Calculated properties

Within SevenNet-l3i5 (machine-learned potential), the point defect N<sub>C</sub><sup>0</sup> in Ta<sub>3</sub>Nb<sub>2</sub>CN<sub>4</sub> (space group P3m1) (40-atom supercell, referenced to the pure elements) is found to have an E<sub>f</sub> of -2.45 eV.
A neutral Sr vacancy in SrMgAgAl2 (space group Imm2) (25-atom cell, from the pure elements) was studied in mBEEF (remark: doubtful: it includes the strain energy of another functional's geometry), where its E<sub>f</sub> equals 3.17 eV.
The point defect V<sub>Pt</sub><sup>0</sup> (site 2 of 2) in Ca<sub>4</sub>Pt<sub>3</sub> (space group R-3m) (28-atom host supercell, Pt-rich regime) was studied in HSE06 (remark: doubtful: it includes the strain energy of another functional's geometry), where its E<sub>f</sub> equals 2.15 eV.
Within SevenNet-0 (machine-learned potential), a neutral Se vacancy (6-fold site) in SrCaMnSe3 (space group Cmcm) (36-atom cell, from the pure elements) (remark: not the ground state) is found to have an E<sub>f</sub> of 3.22 eV.
The point defect Ge<sub>Co</sub><sup>0</sup> (next to 2 As and 2 Ge) in La<sub>2</sub>Co<sub>4</sub>Ge<sub>3</sub>As (space group P4mm) (30-atom supercell, referenced to the pure elements) was studied in r2SCAN, where its E<sub>f</sub> equals 1.45 eV.
The point defect V<sub>Pt</sub><sup>0</sup> (site 1 of 3) in Yb<sub>3</sub>Pt<sub>4</sub> (space group R-3) (28-atom host supercell, Yb-rich regime) was studied in r2SCAN (remark: doubtful), where its E<sub>f</sub> equals -0.54 eV.
Within PET-OMat-S (machine-learned potential), a neutral Se-on-S antisite (next to 2 Mo and 1 Nb) in NbMoS2Se2 (space group P-1) (24-atom cell, from the pure elements) (remark: doubtful: it includes the strain energy of another functional's geometry) is found to have an E<sub>f</sub> of 0.33 eV.
The point defect Ag<sub>Au</sub><sup>0</sup> (next to 8 Au and 4 Cu) in Au<sub>5</sub>Ag<sub>2</sub>Cu (space group C2/m) (32-atom supercell, referenced to the pure elements) was studied in r2SCAN, where its E<sub>f</sub> equals -0.04 eV.
Within PBEsol, the point defect V<sub>Ca</sub><sup>0</sup> in CaIr<sub>2</sub>SiGe (space group P4/nmm) (30-atom supercell, referenced to the pure elements) is found to have an E<sub>f</sub> of 3.54 eV.
The point defect V<sub>Si</sub><sup>0</sup> (site 3 of 9) in SnGe<sub>4</sub>Si<sub>9</sub> (space group R3m) (42-atom supercell, referenced to the pure elements) was studied in r2SCAN (remark: doubtful: a label or description may not fit the structure that was computed), where its E<sub>f</sub> equals 3.83 eV.
The point defect Vac<sub>Fe</sub><sup>0</sup> in VMnFeCo (space group F-43m) (32-atom supercell, referenced to the pure elements) was studied in r2SCAN (remark: doubtful), where its E<sub>f</sub> equals 3.10 eV.
Within r2SCAN+D3(BJ), the point defect V<sub>Zr</sub><sup>0</sup> (site 3 of 3) in ordered Zr<sub>0.75</sub>Ti<sub>0.25</sub>Se<sub>0.25</sub>Te<sub>1.75</sub> (space group P3m1) (36-atom supercell, referenced to the pure elements) is found to have an E<sub>f</sub> of 5.44 eV.
Within HSE06, the point defect Se<sub>Te</sub><sup>0</sup> in ordered GeSe<sub>0.75</sub>Te<sub>0.25</sub> (space group Pm) (32-atom supercell, referenced to the pure elements) (remark: doubtful: it includes the strain energy of another functional's geometry) is found to have an E<sub>f</sub> of -0.45 eV.
The point defect Sb<sub>Pd</sub><sup>0</sup> (site 2 of 3) in Sr<sub>3</sub>Pd<sub>4</sub>Sb<sub>4</sub> (space group Pmmm) (33-atom supercell, referenced to the pure elements) was studied in PET-OMat-S (machine-learned potential), where its E<sub>f</sub> equals 1.32 eV.
Within r2SCAN, the point defect V<sub>Al</sub><sup>0</sup> in MgZr<sub>3</sub>Pt<sub>2</sub>PdAl<sub>2</sub> (space group Cm) (27-atom supercell, referenced to the pure elements) is found to have an E<sub>f</sub> of 2.47 eV.
Within r2SCAN, the point defect V<sub>P</sub><sup>0</sup> in BaPd<sub>8</sub>P<sub>2</sub> (space group C2/m) (33-atom supercell, referenced to the pure elements) is found to have an E<sub>f</sub> of 3.01 eV.